{"formula": "InScSe2", "sg": "R-3m", "case": "selenium-site phosphorus", "xc": "a hydrogen-like model (on r2SCAN+rVV10's band mass)", "remark": "a hydrogen-like estimate", "defect's acceptor level, above the valence-band top [eV]": 0.00, "defect's deepest level, from the nearer band edge [eV]": 0.00}